Computed values

Calculations on a (001)-oriented SrRuO$_{3}$/P4mm-PbTiO$_{3}$/SrRuO$_{3}$ heterostructure with SrO-terminated electrodes under short-circuit boundary conditions (17 cation planes thick, ending in TiO2, cubic perovskite SrRuO3 strained to fit the film, abrupt single-domain model, at the interface that the polarization points away from) with r2SCAN+rVV10 (remark: not checked against measurements) yield a Ti(film)–O(electrode) contacts per unit interface area of 6.6 per nm², a minimum distance between Ti in the film and O in the electrode of 2.11 Å, an interatomic distance averaged over Ti(film)···O(electrode) contacts of 2.11 Å, an O(film)–Sr(electrode) contacts per unit interface area of 26.6 per nm², a minimum distance between O in the film and Sr in the electrode of 2.62 Å and an interatomic distance averaged over O(film)···Sr(electrode) contacts of 2.62 Å.